Calculated properties

- melt-quenched amorphous AsTeSe (atomic ratio As:Te:Se = 18:19:63): r2SCAN with HSE06's shift calculated Tauc gap 1.314 eV
- melt-quenched amorphous GeAsSbTe (atomic ratio Ge:As:Sb:Te = 14:6:10:70): r2SCAN with HSE06's shift (remark: a learned potential made the glass; this method failed a lab check: Tauc gap, between like materials) calculated Tauc gap 0.658 eV